First-principles data

Q: What does MS1 give for As₄Ca₂In₂Sr (No. 12) (remark: doubtful: it includes the strain energy of another functional's geometry)?
A: The formation energy referenced to the C2/m phases of Sr₃In₂As₄ and Ca₃In₂As₄ is 6.074 meV/atom.

Q: What does HSE06 give for the point defect Mgᵢ[0] in D019 Mg₃Y (No. 194) (24-atom simulation cell, Y-rich chemical potentials) (remark: doubtful: it includes the strain energy of another functional's geometry)?
A: The defect formation enthalpy ΔH_f is 1.62 eV.

Task: estimate the HISS result for the point defect v_B[0] in BIr₂NiSc (No. 123) (supercell size: 30 atoms).
Answer: density of states within about 0.4 eV of the Fermi energy 0.410 states/eV per atom

Q: What does r2SCAN give for Be₂GeIn₄N₈Si (No. 38)?
A: The volume per atom is 12.0 Å3/atom.

Q: What does rSCAN give for Al₃Au₄GaSr₂ (No. 115)?
A: The density of states within about 0.4 eV of the Fermi energy is 0.434 states/eV per atom.

Q: What does PET-OMat-S (machine-learned potential) give for the point defect v_Pd[0] (site 2 of 2) in BaGePd₃ (No. 74) (relative to the pure elements, supercell of 30 atoms)?
A: The defect formation enthalpy ΔH_f is 0.98 eV.

Q: What does PET-OMat-S+D3(BJ) (machine-learned potential) give for the point defect Re_Mg (4-fold site) in Mg₂O₄Si (No. 36) (substituted fraction x = 1/12)?
A: The substitutional energy is 8.79 eV.

Task: estimate the SevenNet-l3i5 (machine-learned potential) result for the point defect Al_S (site 2 of 3) in S₃Ti (No. 11) (substituted fraction x = 1/24) (remark: doubtful: it includes the strain energy of another functional's geometry).
Answer: substitutional energy 0.38 eV

Task: estimate the r2SCAN result for the point defect v_N[0] in BaLaNO (No. 26) (supercell size: 32 atoms).
Answer: net spin magnetisation per cell 1 Bohr magnetons and highest spin magnetic moment among all atomic sites 0.027 Bohr magnetons

Task: estimate the vdW-DF3-opt1 result for Ag₂HgS₃SiTe (010) (No. 8) (4.0 Å thick film).
Answer: IP 5.57 eV

Task: estimate the r2SCAN result for the point defect Hᵢ[0] in TeTi₂ (No. 139) (supercell size: 27 atoms).
Answer: density of states within about 0.4 eV of the Fermi energy 0.787 states/eV per atom

Q: What does r2SCAN give for Al₃As₃InSb (11-20) (No. 156) (10.4 Å thick film)?
A: The IP is 5.22 eV.

Task: estimate the HISS result for AsB₂InP₂ (11-20) (No. 156) (5.2 Å thick film).
Answer: calculated electronic band gap 0.72 eV

Task: estimate the HSE06 result for Bi₄Sc₅Te (No. 87) (remark: doubtful: it includes the strain energy of another functional's geometry).
Answer: ΔH_f -0.96 eV/atom

Task: estimate the BEEF-vdW result for a neutral Mo interstitial in MoPd12 (Im-3) (26-atom cell, Pd-rich) (remark: doubtful: it includes the strain energy of another functional's geometry).
Answer: defect formation enthalpy ΔH_f 3.20 eV

Task: estimate the HSE06 result for Ag₂Au₈Cr (010) (No. 2) (9.8 Å thick film) (remark: not the ground state).
Answer: net magnetization 0.43 μB per atom

Task: estimate the r2SCAN result for the point defect Sr_Ba (next to 2 Ga and 6 Pt) in Ba₃GaPt₃ (No. 2) (substituted fraction x = 1/12).
Answer: density of states within about 0.4 eV of the Fermi energy 0.424 states/eV per atom

Task: estimate the r2SCAN result for the (100) surface of Mg6AuGa (I4/mmm) (4.9 Å film).
Answer: WF 3.90 eV

Q: What does LDA give for AlBaCu₂ (10-10) (No. 166) (6.2 Å thick film)?
A: The density of states within about 0.2 eV of the Fermi energy is 0.521 states/eV per atom.

Task: estimate the PBEsol result for Ag₂Ge₃RhSc₃ (No. 38) (remark: doubtful: the cell and its end members may not have kept one structure).
Answer: formation energy referenced to the P-62m phases of ScRhGe and ScAgGe 24.77 meV/atom

Task: estimate the r2SCAN result for β-OsP4 (P-1).
Answer: volume per atom 15.6 Å3/atom

Q: What does PBEsol give for AlBiNi₂Ti₂ (110) (No. 122) (8.3 Å thick film)?
A: The WF is 4.10 eV.

Task: estimate the PBEsol result for B₄YZr (11-20) (No. 191) (4.8 Å thick film).
Answer: density of states within about 0.2 eV of the Fermi energy 0.336 states/eV per atom

Q: What does r2SCAN give for the (11-20) surface of TaCoNiSi3 (R3m) (3.9 Å film)?
A: The WF is 4.51 eV.

Q: What does HSE06 give for CoPdV₂ (110) (No. 123) (7.4 Å thick film)?
A: The density of states within about 0.2 eV of the Fermi energy is 0.632 states/eV per atom.

Q: What does r2SCAN give for B₈Co₃Fe₅ (No. 8)?
A: The density of states within about 0.4 eV of the Fermi energy is 0.541 states/eV per atom, the near-E_F spin polarization is -35.29 % and the highest spin magnetic moment among all atomic sites is 2.102 Bohr magnetons.

Task: estimate the r2SCAN result for the point defect Ti_Al in Al₁₂Mo (No. 204) (dopant: Ti, 4.17%).
Answer: a 7.544 Å, average bond length at the dopant site (11 nearest neighbors) 2.813 Å and relative change in mean atomic volume 0.331 %

Task: estimate the WC result for Cd₃STe₂ (11-20) (No. 156) (6.6 Å thick film).
Answer: CBM depth below vacuum 3.71 eV

Task: estimate the r2SCAN result for the point defect v_As[0] (site 4 of 4) in Al₃As₄Ga₂P (No. 160) (supercell size: 70 atoms).
Answer: net spin magnetisation per cell 1 Bohr magnetons and highest spin magnetic moment among all atomic sites 0.202 Bohr magnetons

Task: estimate the HSEsol result for AlIn₄Ti₅ (101) (No. 123) (5.8 Å thick film).
Answer: density of states within about 0.2 eV of the Fermi energy 0.610 states/eV per atom

Q: What does HSE06 give for La₂SbTe₃ (100) (No. 129) (6.6 Å thick film)?
A: The WF is 4.22 eV.

Q: What does AM05 give for the point defect Y_Ta in O₅Ta₂ (No. 65) (substituted fraction x = 1/8) (remark: doubtful: it includes the strain energy of another functional's geometry)?
A: The substitutional energy is 2.84 eV.